AgCNO [P2$_{1}$/m], Se$_{C}$, site fraction 1/8
functional: PBE0-1/3
theoretical E$_{LUMO}$ − E$_{HOMO}$: 3.456 eV

Ga$_{8}$N$_{5}$P$_{3}$ [P3m1], C$_{N}$ (site 1 of 5), site fraction 1/15
functional: LDA
theoretical E$_{LUMO}$ − E$_{HOMO}$: 0.000 eV

TiSi2-type Al$_{2}$Ru, Tc$_{Ru}$, site fraction 1/8
functional: mBEEF
theoretical E$_{LUMO}$ − E$_{HOMO}$: 0.000 eV

Hg$_{7}$STe$_{6}$ [I$\bar{4}$m2], Li$_{Hg}$ (site 4 of 4), site fraction 1/14
functional: HSE06
theoretical E$_{LUMO}$ − E$_{HOMO}$: 0.000 eV